DFT results

* Sn<sub>4</sub>C<sub>9</sub>Si<sub>3</sub> [P3m1, No. 156]: GGA-PBEsol density of electronic states g(E) within roughly 0.4 eV on either side of the Fermi level 0.102 states/eV per atom
* spinel CoNi2S4 [Fd-3m], at 8 GPa: GGA-PBE density of electronic states g(E) within roughly 0.4 eV on either side of the Fermi level 0.454 states/eV per atom